Calculated properties

Ti5As2 (Pnma, orthorhombic) by r2SCAN+rVV10 (remark: the magnetic order is undecided) -> maximum local moment m_max 0.47 μ_B, μ0M 0.03 T, magnitude of the spin polarization at the Fermi level 7 %